## (101) surface of α-cristobalite SiO₂ with 4.9 Q³ silanols/nm², band of the Si-O stretch of OH bonded to Si (one mode per cell) at the reacting site after the step O-H* + Hf(NEt2)4 → O-Hf(NEt2)3* + HNEt2, lateral cell size 1.6 nm²
rev-vdW-DF2 results
remark: not checked against measurements; the product may have lower forms
IR intensity per cell with the field normal to the surface: 47 km/mol